DFT results

Within DFT-PBEsol, Nb_5/TiN(100) (clean surface) (most stable structure located, not reacted with the substrate) (remark: the same calculation in r2SCAN+rVV10 missed its lab check) is found to have an energy gain per atom on clustering of isolated adatoms (positive if clustering is favorable) of 2.14 eV, an energy to remove one atom from the cluster as an isolated adatom of 1.74 eV, an energy per metal atom referenced to the bulk phase of the metal of 1.59 eV and an energy required to break up into separate 3- and 2-atom clusters on the surface of 2.73 eV.

Within DFT-PBEsol, a 2-atom Ru cluster on Ta(110) (lowest form found, unreacted with the surface) (remark: the same calculation in r2SCAN+rVV10 missed its lab check) is found to have an energy gain per atom on clustering of isolated adatoms (positive if clustering is favorable) of -0.10 eV, an energy to remove one atom from the cluster as an isolated adatom of -0.20 eV, an energy per metal atom referenced to the bulk phase of the metal of 0.14 eV and a binding energy per atom relative to free atoms (positive = bound) of 7.63 eV.

Within DFT-PBEsol, Cu_3 supported on α-cristobalite SiO$_{2}$(101) with Si-CH$_{3}$ groups at a coverage of 4.9 nm⁻² (most stable structure located, not reacted with the substrate) (remark: the same calculation in r2SCAN+rVV10 missed its lab check) is found to have an energy gain per atom on clustering of isolated adatoms (positive if clustering is favorable) of 1.37 eV, an energy to remove one atom from the cluster as an isolated adatom of 1.54 eV, an energy per metal atom referenced to the bulk phase of the metal of 2.36 eV and a binding energy per atom relative to free atoms (positive = bound) of 1.72 eV.

Within DFT-PBEsol, the clean W-terminated WC(0001) surface with an adsorbed Ta_2 cluster (most stable structure located, not reacted with the substrate) (remark: the same calculation in r2SCAN+rVV10 missed its lab check) is found to have an energy gain per atom on clustering of isolated adatoms (positive if clustering is favorable) of 0.38 eV, an energy to remove one atom from the cluster as an isolated adatom of 0.75 eV, an energy per metal atom referenced to the bulk phase of the metal of 1.40 eV and a binding energy per atom relative to free atoms (positive = bound) of 7.54 eV.